At the HSE level, chlorine replacing tellurium in Zr₆CuTe₂ (P31m) (1 of 12 replaced) shows a near-Fermi-level density of states (DOS, window half-width ≈ 0.4 eV) of 0.451 states/eV per atom.
According to r2SCAN+SOC, cadmium replacing zinc (site 2 of 4) in BeZn₇Te₈ (Amm2) (1 of 14 replaced) (remark: doubtful: it includes the strain energy of another functional's geometry) has a substitutional energy of 0.04 eV.